CuBeGaSe$_{3}$ (space group Cm) by DFT-r2SCAN → temperature derivative of the valence band maximum energy at 300 K without thermal expansion 0.05 meV/K, shift of the valence band top due to zero-point vibrations in a fixed cell 25 meV, phonon-induced shift of the valence band top at T = 300 K in a fixed cell 32 meV
MnNiAs (space group P$\bar{6}$2m) by DFT-r2SCAN → root mean square atomic displacement (Mn, ∥ c, 298 K) 0.089 angstrom, Mn RMS displacement ⊥ c at 298 K 0.091 angstrom, root mean square atomic displacement (Ni, ∥ c, 298 K) 0.107 angstrom, Ni RMS displacement ⊥ c at 298 K 0.083 angstrom, root mean square atomic displacement (As, ∥ c, 298 K) 0.078 angstrom, As RMS displacement ⊥ c at 298 K 0.079 angstrom